First-principles data

crystal & symmetry & case & theory & remark & result \\
\hline
vacancy-ordered double perovskite Cs$_{2}$WCl$_{6}$ & - & - & DFT-PBEsol & doubtful & density of states within about 0.4 eV of the Fermi level 0.789 states/eV per atom \\
GeBiSbTe4 & R3m & sheet, 1 layer & rev-vdW-DF2 & doubtful & electron affinity 4.99 eV \\
GeSb2Te4 & R-3m & (10-11) surface, 11.0 Å film & DFT-PBEsol & doubtful & density of states within about 0.2 eV of the Fermi level 0.218 states/eV per atom \\
ordered PtGe$_{0.5}$Si$_{0.5}$ & Pmma & (100)-oriented surface, 9.8 Å slab & DFT-PBEsol & - & surface energy 0.79 J/m2 \\
alpha-Ta$_{2}$C & P$\bar{3}$m1 & (10$\bar{1}$0)-oriented surface, 8.0 Å slab & DFT-PBEsol & - & density of states within about 0.2 eV of the Fermi level 0.821 states/eV per atom \\
Al2Ga2TeSeS2 & - & 2D sheet & DFT-PBEsol & doubtful & ionization energy 5.41 eV \\
W$_{2}$Cr$_{5}$ & C2/m & (110)-oriented surface, 8.0 Å slab & DFT-r2SCAN & doubtful & surface energy 3.68 J/m2 \\
Ge$_{5}$Sn & I$\bar{4}$m2 & In$_{Sn}$, 1 in every 5 substituted & DFT-PBEsol & - & density of states within about 0.4 eV of the Fermi level 0.147 states/eV per atom \\